## Cs4CuAgAs2 in C2/m
r²SCAN results
reciprocal of the direction-averaged inverse hole effective mass: 1.183 m0
polycrystalline shear modulus in the Voigt-Reuss-Hill approximation: 5.73 GPa
Hill-averaged Young's modulus: 15.53 GPa
mixing energy relative to Cs2AgAs and Cs2CuAs in the Cmcm structure: 2.085 meV atom⁻¹
νH: 0.356
longitudinal acoustic velocity (polycrystalline average): 2.286 km/s

## titanium dioxide in P6_222, no. 180
revTPSS results
remark: doubtful
reciprocal of the direction-averaged inverse hole effective mass: 1.716 m0
lab value: TiO2 (anatase, I41/amd): hole mass 0.8 m_e (298 K)